Computed values

r²SCAN gives a titanium-for-silicon substitution (Ti_{Si}) in α-Si3N4 [P31c] (substitutional on Wyckoff letter c (multiplicity 6), nitrogen coordination number 4, mean neighbour distance 1.74 Å) a nearest-neighbor Ti-N distance (charge state -3) of 1.99 Å and a Ti displacement from the ideal lattice site, charge state -3 of 0.35 Å.